Simulation summary

| Crystal | Case | Method | Remark | Result |
|---|---|---|---|---|
| N vacancy with added H near the interface of SiO2 on the polar faces of GaN | SiO2/GaN interface 2, nitrogen-polar (000-1) orientation of the GaN, 5.9 Å into the GaN | HISS | one site in one model; the passivant doesn't stay bonded at the defect; an unsure charge correction; its depth differs with its charge; the same calculation in HSE06 missed its lab check | +4/+2 CTL relative to the GaN VBM 0.67 eV |
| Ga at the Al site near the GaN(0001) interface with Al2O3 on top | amorphous Al2O3 on GaN(000-1) (N face), interface no. 2, 1.1 Å from the interface into the Al2O3, nearest neighbours 1 N + 4 O | r2SCAN | one site in one model; one charge is only metastable; the same calculation in HSE06 missed its lab check | +1/0 CTL relative to the GaN VBM -0.54 eV |